Simulation summary

amorphous InGaZnO4, O atom (bonded to 1 In and 2 Ga; 2.69 Å from the defect) at an O vacancy holding two H (charge +2; as one H on metal and a hydroxyl; the missing O was bonded to 3 In and 1 Zn; nearest metals Zn at 1.7 Å, In at 2.2 Å, In at 2.3 Å, In at 2.5 Å and Zn at 3.0 Å) by HSE06 on r²SCAN geometries (remark: such values missed their lab check; a learned potential made the glass) → electric quadrupole coupling constant C_Q of the O-17 nucleus -5.01 MHz
non-crystalline In–Ga–Zn oxide with [In]:[Ga]:[Zn] = 2:2:1, O atom (bonded to 3 Ga; 3.52 Å from the defect) at interstitial H (charge -1; as a hydroxyl; nearest metals Ga at 2.3 Å, In at 2.5 Å, In at 2.7 Å, In at 2.9 Å and Zn at 3.2 Å) by HSE06 on r²SCAN geometries (remark: such values missed their lab check; a learned potential made the glass; metals trap two of the electrons, and in HSE06 such forms are almost never as stable as charge +1) → electric quadrupole coupling constant C_Q of the O-17 nucleus 5.93 MHz
non-crystalline In–Ga–Zn oxide with [In]:[Ga]:[Zn] = 3:1:1, O atom (bonded to 1 In, 1 Ga and 1 Zn; 3.86 Å from the defect) at interstitial H (charge -1; as a hydroxyl; nearest metals Ga at 2.4 Å, Zn at 2.7 Å, Ga at 2.8 Å, Zn at 2.8 Å and Zn at 3.0 Å) by LAK on r²SCAN geometries (remark: such values missed their lab check; a learned potential made the glass; it may ionize in a larger cell; metals trap two of the electrons, and in HSE06 such forms are almost never as stable as charge +1; includes a lasting rearrangement of the glass) → electric quadrupole coupling constant C_Q of the O-17 nucleus 3.70 MHz
amorphous In2O3, O atom (bonded to 4 In; 2.66 Å from the defect) at interstitial H (charge -1; as H on metal; nearest metals In at 1.9 Å, In at 2.0 Å, In at 2.9 Å, In at 3.0 Å and In at 3.2 Å) by DFT-r2SCAN (remark: such values missed their lab check; a learned potential made the glass; usually not the lowest form at this charge; the sign means little, as η is near 1) → electric quadrupole coupling constant C_Q of the O-17 nucleus 1.88 MHz, quadrupolar asymmetry 0.92